Within GGA-PBE, Mg$_8$S$_4$Se$_3$Te in P3m1 ((0001) biaxial strain, ε = +0.75%) is found to have a directionally averaged hole effective mass (harmonic mean) of 0.486 m_0, an elastic strain energy of 0.763 meV per atom and a mean biaxial stress (tension positive) of 0.645 GPa.
ZrTiO4 in Cmmm (-0.8% biaxial strain in the (100) plane) was studied in rigid-ion Morse (force field), where its elastic strain energy equals 2.273 meV per atom and its mean biaxial stress (tension positive) equals -3.970 GPa.